At the HSE level, a two-dimensional crystal of TiZrHf₃Se₉Cl (two solute atoms far from each other) shows a density of electronic states g(E) within roughly 0.4 eV on either side of the Fermi level of 0.280 states/eV per atom.

At the HSE level, SnAu₄Mg₂ (space group C2/m) shows a density of electronic states g(E) within roughly 0.4 eV on either side of the Fermi level of 0.256 states/eV per atom.

According to TM, a Re-on-Pt substitution (10-fold site) in Pt₃Ge₂ (space group Cmcm) (with 16.7% rhenium) has a density of electronic states g(E) within roughly 0.4 eV on either side of the Fermi level of 0.483 states/eV per atom.

According to r²SCAN+rVV10, the neutral Hf vacancy (site 2 of 4) in TaHf₄VC₆ (space group P1) (36-atom supercell) has a density of electronic states g(E) within roughly 0.4 eV on either side of the Fermi level of 0.238 states/eV per atom.

At the GGA-PBEsol level, Nb substituting for Hf in HfZr3N2 (space group Cmmm) (1 in 4) shows a density of electronic states g(E) within roughly 0.4 eV on either side of the Fermi level of 0.485 states/eV per atom.

At the HISS level, neutral antisite Se on the In sublattice in SnInSe₃ (space group P-1) (30-atom supercell) shows a density of electronic states g(E) within roughly 0.4 eV on either side of the Fermi level of 0.158 states/eV per atom.

According to GAM, HfCo2B2 (space group I4/mmm) has a density of electronic states g(E) within roughly 0.4 eV on either side of the Fermi level of 0.491 states/eV per atom.

At the GGA-PBEsol level, Ga₆N₃P₂As (space group Pm) shows a density of electronic states g(E) within roughly 0.4 eV on either side of the Fermi level of 0.042 states/eV per atom.

According to r²SCAN, ScY₇Si₈ (space group C2/m) (close dopant pair) has a density of electronic states g(E) within roughly 0.4 eV on either side of the Fermi level of 0.493 states/eV per atom and an E_int of the pair (< 0 for attraction) of -0.035 eV.

According to GGA-PBEsol, In₅PdY₃ (space group P31m) has a density of electronic states g(E) within roughly 0.4 eV on either side of the Fermi level of 0.348 states/eV per atom.

According to vdW-DF2, a Sb-on-vanadium substitution in 1T-vanadium ditelluride (1 out of 9) has a density of electronic states g(E) within roughly 0.4 eV on either side of the Fermi level of 0.755 states/eV per atom, a spin polarization P close to the Fermi level of 50.28 %, a total magnetization of the cell of 11.27 Bohr magnetons and a largest local spin magnetic moment μ_spin of 1.599 Bohr magnetons.

At the optB88-vdW level, a F-on-N substitution (site 4 of 4) in ordered Hf₀.₁₂₅Zr₀.₈₇₅N (space group C2/m) (1 out of 24) shows a density of electronic states g(E) within roughly 0.4 eV on either side of the Fermi level of 0.336 states/eV per atom.

According to r²SCAN, Ti2TaSi4Ge2 (space group C2) has a density of electronic states g(E) within roughly 0.4 eV on either side of the Fermi level of 0.300 states/eV per atom, a Voigt–Reuss–Hill shear modulus of 133.6 GPa, an E_VRH of 311.9 GPa, an enthalpy of mixing ΔH_mix from the C222 end members Ti₂TaGe₆ and Ti₂TaSi₆ of 16.75 meV per atom, a νH of 0.167 and a longitudinal wave velocity of the polycrystalline aggregate of 7.056 km/s.

At the r²SCAN+D3(BJ)-ATM level, Zr substituting for Sc in Sc3RhGa3Si2 (space group P31m) (1 in 9) shows a density of electronic states g(E) within roughly 0.4 eV on either side of the Fermi level of 0.328 states/eV per atom.

At the HSE level, an Al-on-Ni substitution (site 5 of 6) in Ni₆Pt₃Co₅ (space group P3m1) (with 16.7% aluminum) (remark: doubtful: the cells may be in different spin or electronic states, so their differences needn't come from the stated change) shows a density of electronic states g(E) within roughly 0.4 eV on either side of the Fermi level of 0.388 states/eV per atom, a spin polarization P close to the Fermi level of -34.89 %, a total magnetization of the cell of 14.94 Bohr magnetons and a largest local spin magnetic moment μ_spin of 2.244 Bohr magnetons.

At the r²SCAN level, Ni substituting for Al (3-fold site) in RhAl3 (space group P63/mmc) (1 in 24) shows a density of electronic states g(E) within roughly 0.4 eV on either side of the Fermi level of 0.191 states/eV per atom.

According to r²SCAN, a Pb-on-Ga substitution in Ga₂Rh₃Ca (space group P6/mmm) (1 out of 12) has a density of electronic states g(E) within roughly 0.4 eV on either side of the Fermi level of 0.532 states/eV per atom.

According to HSE, Al substituting for In in Mg2Pd9In (space group P4/mmm) (1 in 4) has a density of electronic states g(E) within roughly 0.4 eV on either side of the Fermi level of 0.596 states/eV per atom.

At the GAM level, ordered SnMoS₃.₅Te₀.₅ (space group Cm) shows a density of electronic states g(E) within roughly 0.4 eV on either side of the Fermi level of 0.430 states/eV per atom.

According to HSE, neutral antisite Sn on the Rh sublattice (site 3 of 3) in Sn₅Rh₄ (space group Fmmm) (36-atom supercell) has a density of electronic states g(E) within roughly 0.4 eV on either side of the Fermi level of 0.276 states/eV per atom.

According to r²SCAN, a Hf-on-Ti substitution (11-fold site) in Ti₆GeSi₂ (space group P31m) (1 out of 18) has a density of electronic states g(E) within roughly 0.4 eV on either side of the Fermi level of 0.625 states/eV per atom.

At the HSEsol level, a Ni-on-Pt substitution in AgPtRh (space group P4/nmm) (with 25% nickel) shows a density of electronic states g(E) within roughly 0.4 eV on either side of the Fermi level of 0.605 states/eV per atom.

At the SCAN+rVV10 level, BiCu₂F₈ (space group C2/m) shows a density of electronic states g(E) within roughly 0.4 eV on either side of the Fermi level of 0.174 states/eV per atom, a spin polarization P close to the Fermi level of -42.82 % and a largest local spin magnetic moment μ_spin of 0.984 Bohr magnetons.

According to r²SCAN, a Ge-on-In substitution in InLa₃O (space group R-3m) (1 out of 7) has a density of electronic states g(E) within roughly 0.4 eV on either side of the Fermi level of 0.713 states/eV per atom.

According to GAM, Zn substituting for Al in Y3Ni6Al2 (space group Im-3m) (1 in 8) has a density of electronic states g(E) within roughly 0.4 eV on either side of the Fermi level of 0.668 states/eV per atom.

At the HLE17 level, Ag₄Ti (space group C2/m) shows a density of electronic states g(E) within roughly 0.4 eV on either side of the Fermi level of 0.845 states/eV per atom.

At the GGA-PBEsol level, MnIr5Sn6 (space group P321) (far pair) shows a density of electronic states g(E) within roughly 0.4 eV on either side of the Fermi level of 0.545 states/eV per atom, a spin polarization P close to the Fermi level of -17.63 %, a total magnetization of the cell of 6.307 Bohr magnetons, a largest local spin magnetic moment μ_spin of 3.208 Bohr magnetons and an E_int of the pair (< 0 for attraction) of -0.068 eV.

At the TASK level, ordered Sn₀.₁₂₅Ge₀.₈₇₅ (space group R3) shows a density of electronic states g(E) within roughly 0.4 eV on either side of the Fermi level of 0.171 states/eV per atom.

According to GGA-PBEsol, Ga₃Y₅ (space group C2/m) has a density of electronic states g(E) within roughly 0.4 eV on either side of the Fermi level of 0.991 states/eV per atom.

At the r²SCAN level, AuPt₅Mg₂ (space group Pbam) shows a density of electronic states g(E) within roughly 0.4 eV on either side of the Fermi level of 0.713 states/eV per atom.

At the v2-sregTM level, NbSnTiS₆ (space group Cm) shows a density of electronic states g(E) within roughly 0.4 eV on either side of the Fermi level of 0.360 states/eV per atom.

At the HISS level, Ni₅Co₅Y₂ (space group Pmmm) (remark: doubtful: the cells may be in different spin or electronic states, so their differences needn't come from the stated change) shows a density of electronic states g(E) within roughly 0.4 eV on either side of the Fermi level of 0.240 states/eV per atom, a spin polarization P close to the Fermi level of 11.88 % and a largest local spin magnetic moment μ_spin of 2.245 Bohr magnetons.